Simulation summary

SnGe7 (space group I-42m); optPBE-vdW; density of electronic states g(E) within roughly 0.2 eV on either side of the Fermi level 0.027 states/eV per atom
monoclinic Na$_{2}$HgGeSSe$_{3}$ (space group Cm); HSE06; formation energy per atom -0.69 eV/atom
orthorhombic Sc$_{4}$As$_{3}$S (space group Cmmm); r2SCAN+rVV10 (remark: doubtful: it includes the strain energy of another functional's geometry); formation energy per atom -1.79 eV/atom
tetragonal MnFe$_{2}$Ni (space group I4/mmm), +2% biaxial strain in the (001) plane; r2SCAN-L; density of electronic states g(E) within roughly 0.2 eV on either side of the Fermi level 0.945 states/eV per atom; average Fermi velocity 2.768 10⁵ m/s; spin polarisation of the electronic states near the Fermi level -5.04 %; largest single-site spin moment (m$_{max}$) 2.150 μ_B
orthorhombic Y$_{2}$Rh$_{2}$In (space group Immm); PET-OMat-S (machine-learned potential); lowest Γ-point phonon frequency excluding acoustic modes (imaginary reported as negative) 84.05 1/cm
SrMgIn4Pd2 (space group Immm); PBEsol; bulk modulus B$_{0}$ 64 GPa
Cd2Al2SiGeN6 (space group P1); PBEsol; polycrystalline longitudinal sound velocity 7.504 km s⁻¹; transverse elastic wave velocity in the polycrystal 4.133 km s⁻¹; Debye temperature derived from elastic moduli 604.0 K
monoclinic MgLaNi$_{2}$Ga$_{2}$ (space group C2/m); r2SCAN+rVV10; volume per atom 17.8 Å^3/atom
monoclinic FrCs$_{2}$K$_{3}$Br$_{6}$ (space group C2/m); PBEsol; electron band mass 0.36 m_e
tetragonal ordered Cd$_{0.2}$Mg$_{0.8}$O (space group I-4m2); r2SCAN; elastic constant C$_{33}$ 146.0 GPa; elastic constant C$_{44}$ 60.50 GPa; Poisson's ratio (Voigt–Reuss–Hill average) 0.353; polycrystalline longitudinal sound velocity 6.772 km s⁻¹; transverse elastic wave velocity in the polycrystal 3.228 km s⁻¹; Debye temperature derived from elastic moduli 463.7 K
tetragonal BePbSb$_{2}$ (space group I-42d); r2SCAN; density of electronic states g(E) within roughly 0.2 eV on either side of the Fermi level 0.099 states/eV per atom
Sr2GaO3H (space group I4mm); LDA; average ε$_{∞}$ 4.175; long-wavelength refractive index n$_{∞}$ averaged over polarisation directions 2.043; birefringence n$_{∥}$ − n$_{⊥}$ relative to the optic axis -0.001
tetragonal CrFe$_{2}$ScN (space group P4/mmm), on the lattice of MoFe2ScN; PET-OMat-S (machine-learned potential); maximum zone-centre vibrational frequency of the computational cell 479.8 1/cm
monoclinic FrRb$_{2}$I$_{2}$Br (space group Cm); PET-MAD-S 1.6 (machine-learned potential); volume per atom 51.4 Å^3/atom
YBiO2I2 (space group P4mm); SevenNet-l3i5+D3(BJ) (machine-learned potential); formation energy per atom -2.05 eV/atom
Hg2Ga2Se3Te (space group R3m); rVV10; formation energy per atom -0.14 eV/atom
monoclinic CaZn$_{4}$O$_{5}$ (space group C2/m); r2SCAN; electron band mass 0.25 m_e
monoclinic SrBiSe$_{3}$ (space group C2/m); HSE06; calculated smallest valence-to-conduction band gap at the same k-point 1.716 eV
SrSeO4 (space group I41/a), -0.75% biaxial strain in the (001) plane; r2SCAN; calculated smallest valence-to-conduction band gap at the same k-point 4.682 eV
ReSeS (space group P2/m); PBEsol; density of electronic states g(E) within roughly 0.4 eV on either side of the Fermi level 0.362 states/eV per atom
ScRhPtAu (space group Pmmm); PBEsol (remark: without LO-TO splitting); top zone-centre optical mode 236 1/cm
orthorhombic W$_{3}$Ru (space group Immm); SevenNet-l3i5 (machine-learned potential); formation energy per atom 0.12 eV/atom
tetragonal HfTiN$_{2}$O (space group I4mm), -1.6% biaxial strain in the (110) plane; BLYP+U; calculated smallest valence-to-conduction band gap at the same k-point 1.627 eV
trigonal CaAg$_{2}$Se$_{2}$ (space group P-3m1); OFR2; harmonic mean of the directional hole effective masses 0.291 m_e